Computed values

Within r²SCAN, a dilute Cr solute in Zr3Si (space group P42/n) is found to have an enthalpy of solution of Cr substituting for Si of 1.00 eV, a Si-site substitutional solution enthalpy of Cr at solute saturation of 1.00 eV, a volume change per Cr atom substituting for Si of 3.8 Å³ and a Cr–vacancy binding energy for Cr on the Si site of 0.17 eV.